Computed values

## SnGe5Se5Te (P3m1), neutral Te vacancy, 48-atom cell, from the pure elements
PET-MAD-S 1.6 (machine-learned potential) results
remark: doubtful: it relaxed to a cell whose proportions differ from the given one's by over 8%
formation enthalpy: 1.9 eV

## PdZrAs₂, slab model of the (100) surface, ~8 Å thick, indexed on the ordered crystal's axes
DFT-PBEsol results
N(E) within ~0.2 eV of E_F: 0.689 states/eV per atom

## Mg2Pt4Pd2B (I4/mmm), (101) surface, 9.3 Å film
DFT (r2SCAN) results
mean nearest-neighbor separation: 2.237 Å
film thickness (nucleus to nucleus): 7.181 Å
minimum interatomic distance: 2.048 Å

## tetragonal Mg₂Sc₃Hf (P4/mmm, tetragonal), Cu substitutional on Mg, site fraction 1/8
HISS results
N(E) within ~0.4 eV of E_F: 0.639 states/eV per atom

## monoclinic Pd₈ZnIn₂(110) (C2/m, monoclinic), 3.9 Å thick layer
r²SCAN+SOC results
remark: doubtful: it includes the strain energy of another functional's geometry
surface formation energy: 1.6 J/m2

## SrPtAuSn₂, slab model of the (100) surface, thickness ≈ 9 Å, indices referred to the ordered cell, In substituted for the outermost Sn
WC results
work function φ: 3.6 eV

## monoclinic CsTlCu₂Ti₂Se₆ (Pm, monoclinic)
hybrid DFT (HSE06) results
E_onset (α = 10 μm⁻¹): 1.795 eV
spectral reflectance at 589 nm: 35.37 %
optical constant n at 589 nm: 3.624
Im(ñ) at 589 nm: 1.023
optical constant n at 193 nm: 1.870
Im(ñ) at 193 nm: 1.528

## orthorhombic V₁₁Ir(001) (Immm, orthorhombic), 12.5 Å thick layer
r²SCAN+SOC results
N(E) within ~0.2 eV of E_F: 1.160 states/eV per atom

## orthorhombic Ba₄SSe₃ (Pmmm, orthorhombic)
WC results
E_f: -2.1 eV/atom

## orthorhombic HfTi₇N₄(010) (Imm2, orthorhombic), 6.9 Å thick layer
HISS results
remark: doubtful: it includes the strain energy of another functional's geometry
surface formation energy: 2.5 J/m2

## orthorhombic NiCu₅ (Amm2, orthorhombic), neutral Cu vacancy (site 3 of 5), 36 atoms/cell
hybrid DFT (HSE06) results
N(E) within ~0.4 eV of E_F: 0.287 states/eV per atom

## orthorhombic NiCu₅Al₂ (Fddd, orthorhombic), Zn substitutional on Al, site fraction 1/8
DFT (r2SCAN) results
a: 7.132 Å
unit cell dimension b: 7.136 Å
c lattice constant: 14.89 Å
doped-site bond distance d_avg, averaged over the 12 nearest neighbours: 2.561 Å
per-atom volume change ΔV/V_0: -0.060 %

## trigonal TaSn₃S₈ (P3̄m1, trigonal), Se substitutional on S (site 4 of 4), site fraction 1/24
DFT (LDA) results
N(E) within ~0.4 eV of E_F: 0.197 states/eV per atom

## wolframite NiWO₄(010), 5.6 Å thick layer
r²SCAN+rVV10 results
remark: not the ground state; doubtful: it includes the strain energy of another functional's geometry
surface formation energy: 1.2 J/m2

## hexagonal V₄AuCuC₂ (P6̄m2, hexagonal), Ni substitutional on Cu, site fraction 1/4
DFT (r2SCAN) results
a: 2.896 Å
c lattice constant: 12.98 Å
doped-site bond distance d_avg, averaged over the 12 nearest neighbours: 2.762 Å
per-atom volume change ΔV/V_0: -0.568 %

## rhombohedral InGeTe₃ (R3̄, rhombohedral), 2D sheet, 2-layer
r²SCAN+D3(BJ) results
hole effective mass m_h* harmonically averaged over directions: 0.296 m0

## wurtzite ZnTe, Fe substitutional on Zn, doped with 25% iron
PBEsol+SOC results
remark: doubtful: the moment doesn't fit the electron count, so bands are partly filled on this k-mesh
calculated HOMO-LUMO energy gap ΔE_HL: 0.000 eV

## Hf6Fe5Co (Immm), (001) surface, 6.6 Å film
DFT-PBEsol results
remark: doubtful
magnetic moment per atom: 0.2 Bohr magnetons per atom

## scotlandite (PbSO₃), (010)-oriented surface, 5.3 Å thick layer
DFT (r2SCAN) results
calculated band-gap energy: 3.8 eV

## rhombohedral Sc₄PtAu₂Zn (R3̄m, rhombohedral)
PET-OMat-S (machine-learned potential) results
remark: without LO-TO splitting
highest optical phonon frequency at Γ: 225 cm-1

## orthorhombic Sc₃AlO₆ (Cmc2₁, orthorhombic)
DFT (r2SCAN) results
E_f: -3.7 eV/atom

## wolframite-type NiMoO₄, Pd substitutional on Ni, site fraction 1/4
PBEsol+DMFT results
maximum dynamically screened moment of a d shell in the paramagnetic state: 1.822 μB
maximum equal-time d-shell moment: 1.878 μB

## rhombohedral KScSe₂(112̄0) (R3̄m, rhombohedral), 7.9 Å thick layer
HISS results
ionization potential: 5.4 eV

## monoclinic In₂Ga₃BAs₆ (Pm, monoclinic)
DFT-PBEsol results
E_f: -0.1 eV/atom